intermetallic NbAuAl2 (P4/mmm) was studied in DFT (r2SCAN), where its ΔHf equals -0.46 eV atom⁻¹.

Within r2SCAN+rVV10, rock-salt SnSe (Fm-3m) is found to have a ΔHf of -0.44 eV atom⁻¹. In experiments on SnSe (SOL-B), the formation enthalpy is -22.6 kcal/mol, or -0.49 eV/atom (298 K).